Calculated properties

1. hafnium monosilicide (HfSi) (#225): PET-OMAD-S (machine-learned potential) (remark: without LO-TO splitting) highest phonon wavenumber at q = 0 (without LO–TO splitting) 345 1/cm
2. PdPt4 (#166), (0001)-plane biaxial strain: +0.8%: PET-MAD-S 1.6 (machine-learned potential) E_strained − E_unstrained 1.180 meV/atom, ⟨σ_∥⟩ (tension positive) 1.510 GPa
3. Zn3CdSe4 (#6): PBEsol atomic volume 23.7 Å³ per atom
4. SiGe (#156), +1.5% biaxial (0001) strain at constant perpendicular cell length: PBEsol average nearest-neighbor distance ⟨d_NN⟩ 2.403 Å, smallest first-neighbour distance of silicon 2.356 Å, longest Si–neighbour distance in the first coordination sphere 2.436 Å
5. GaInSe2, ultrathin sheet, under an in-plane biaxial strain of +2%: HSE06 (remark: doubtful) electron affinity χ 4.24 eV
6. WMoSe4, sheet, +3% biaxial strain in its plane: r2SCAN electron affinity χ 4.33 eV
7. SnBi2NiO6 (#8): BLYP (remark: not the ground state; doubtful: it includes the strain energy of another functional's geometry) E_form -1.18 eV per atom
8. lutetium niobate (LuNbO4) (#115), at 20 GPa: HSE06 calculated bandgap energy 2.82 eV
9. GeSi3 (#160), (0001)-plane biaxial strain: +4.5%: PET-MAD-S 1.6 (machine-learned potential) E_strained − E_unstrained 45.87 meV/atom, ⟨σ_∥⟩ (tension positive) 7.413 GPa
10. Zn4InMnO7 (P63/mmc): PBE+U largest single-site spin moment (m_max) 3.920 Bohr magnetons
11. SiGeO4 (#65): PBEsol Θ_D (elastic) 905.4 K
12. Ti2ZnCdO6 (#146): LDA atomic volume 10.7 Å³ per atom
13. NiCo2Si6 (#139), (100)-plane biaxial strain: +2%: PBE atomic volume 13.2 Å³ per atom
14. arsenic triiodide (AsI3) (#148), under uniaxial strain of +1.6% in the [1-100] direction: r2SCAN+D4 calculated bandgap energy 2.35 eV; vs experiment: unstrained AsI3 (R-3): band gap = 2.54 eV (single crystal, linear extrapolation to 0 K)
15. Cd4SSeTe2 (#111): r2SCAN harmonic average of the effective mass of holes over crystal directions 0.229 m0
16. lithium indium telluride (LiInTe2) (#156), (0001)-plane biaxial strain: +1.5%: PET-MAD-S 1.6 (machine-learned potential) E_strained − E_unstrained 2.712 meV/atom, ⟨σ_∥⟩ (tension positive) 0.867 GPa